Q: What does r²SCAN give for BaIrO3 in Cmcm?
A: The weighted surface energy γ̄ (Wulff shape) is 0.915 J/m2, the relative area of the most exposed facet family in the Wulff construction is 48 %, the Wulff shape flatness is 1.02, the elongation of the equilibrium crystal shape is 1.14, the equilibrium crystal shape (ECS) sphericity Ψ is 0.93 and the formation energy E_f of 5 nm NPs is -1.685 eV atom⁻¹.

Task: estimate the r2SCAN+rVV10 result for Ga3AuSc4(118) in P4/mmm, no. 123.
Answer: work function Φ 3.61 eV

Q: What does TASK give for InB3O6 in Ibam, no. 72?
A: The calculated band gap is 4.17 eV.

Q: What does r2SCAN+rVV10 give for tetradymite (Bi14Te13S8)?
A: The ρ_calc is 7.23 g/cm³, the energy relative to competing phases is 17 meV/atom and the atomisation energy per atom is 2.98 eV atom⁻¹.

Task: estimate the r2SCAN+U result for V2Mo2O11 in C2/c.
Answer: V/N 16.8 Å^3/atom

Q: What does r2SCAN+rVV10 give for AuCs2Br5 in I4mm, no. 107?
A: The bulk elastic modulus is 16 GPa.

Q: What does r2SCAN+rVV10 give for TaZr2Te6(20-1) in C2/m, no. 12?
A: The work function Φ is 4.80 eV.

Task: estimate the r²SCAN result for Ta8OsGa7F48 in P1, no. 1.
Answer: bulk elastic modulus 10 GPa